[r2SCAN] orthorhombic In₂Sc₅O₂ [Imma]: shear modulus = 49 GPa, Young's modulus E = 123 GPa
[r2SCAN] hexagonal SnGaV₄C₂ [P-6m2]: shear modulus = 106 GPa, Young's modulus E = 261 GPa
[r2SCAN] orthorhombic Nb₃SiN [Cmcm]: shear modulus = 124 GPa, Young's modulus E = 317 GPa
[r2SCAN] monoclinic Ni₇Ti₃ [C2/m]: shear modulus = 88 GPa, Young's modulus E = 230 GPa
[r2SCAN] monoclinic Lu₅Te₇ [C2/m]: shear modulus = 28 GPa, Young's modulus E = 72 GPa
[r²SCAN+rVV10] triclinic ordered GeSe₀.₂₅S₀.₇₅ [P-1]: shear modulus = 22 GPa, Young's modulus E = 54 GPa
[r2SCAN] tetragonal Au₄Cu₃Pd [P4/mmm]: shear modulus = 31 GPa, Young's modulus E = 87 GPa
[r2SCAN] Li5Hg6Ga [Cmmm]: shear modulus = 15 GPa, Young's modulus E = 40 GPa
[r²SCAN+rVV10] Ag2HgGeTeSe3 [P1]: shear modulus = 13 GPa, Young's modulus E = 35 GPa
[r2SCAN] BaAu2SnS4 [C2221]: shear modulus = 13 GPa, Young's modulus E = 36 GPa
[r2SCAN] tetragonal Pb₂Pd₄Sr [I4/mcm]: shear modulus = 18 GPa, Young's modulus E = 51 GPa
[r²SCAN+rVV10] cubic GeSb₄Se₈ [F-43m]: shear modulus = 6 GPa, Young's modulus E = 17 GPa
[r2SCAN] Y5C [R-3m]: shear modulus = 23 GPa, Young's modulus E = 59 GPa
[r2SCAN] monoclinic GaCa₂GeN [P2₁/m]: shear modulus = 28 GPa, Young's modulus E = 67 GPa
[r2SCAN] HfTa3B4 [Pmm2]: shear modulus = 212 GPa, Young's modulus E = 504 GPa
[r2SCAN] orthorhombic Ti₃N₂ [Immm]: shear modulus = 133 GPa, Young's modulus E = 331 GPa
[r²SCAN+rVV10] orthorhombic PtLa₃Si₃ [Imm2]: shear modulus = 34 GPa, Young's modulus E = 90 GPa
[r²SCAN+rVV10] rhombohedral InSbTe₃ [R3m]: shear modulus = 11 GPa, Young's modulus E = 29 GPa
[PBEsol] monoclinic Ga₂Ca₃O₆ [P2₁/c]: shear modulus = 34 GPa, Young's modulus E = 90 GPa
[r²SCAN+rVV10] monoclinic ordered CuGaTe₀.₅Se₁.₅ [C2]: shear modulus = 31 GPa, Young's modulus E = 80 GPa
[r2SCAN] trigonal VAgTeO₆ [P-31c]: shear modulus = 28 GPa, Young's modulus E = 75 GPa
[r²SCAN+rVV10] arsenopyrite-type RuSbTe: shear modulus = 80 GPa, Young's modulus E = 196 GPa
[r²SCAN+rVV10] orthorhombic ReNb₂Ta₃ [Cmmm]: shear modulus = 66 GPa, Young's modulus E = 180 GPa
[r2SCAN] trigonal ordered Zr₁.₅Ti₀.₅PbN [P3m1]: shear modulus = 70 GPa, Young's modulus E = 178 GPa
[r2SCAN] cubic CdNi₃N [Pm-3m]: shear modulus = 74 GPa, Young's modulus E = 198 GPa
[r2SCAN] tetragonal CoHg₇Cu₈Ag₈Ge₈S₃₂ [I-4]: shear modulus = 22 GPa, Young's modulus E = 60 GPa
[r²SCAN+U] Pb3Fe10SnO20 [C2/m]: shear modulus = 36 GPa, Young's modulus E = 96 GPa
[r2SCAN] monoclinic Ag₂Ba₃S₄ [C2/m]: shear modulus = 22 GPa, Young's modulus E = 58 GPa
[r²SCAN+rVV10] orthorhombic Nb₂BC [Cmcm]: shear modulus = 173 GPa, Young's modulus E = 430 GPa
[r2SCAN] ThSi [Pnma]: shear modulus = 37 GPa, Young's modulus E = 98 GPa
[r2SCAN] triclinic Fe₅Mn₂ [P-1]: shear modulus = 60 GPa, Young's modulus E = 154 GPa
[r2SCAN] orthorhombic Ga₂TlHo₆ [Immm]: shear modulus = 39 GPa, Young's modulus E = 96 GPa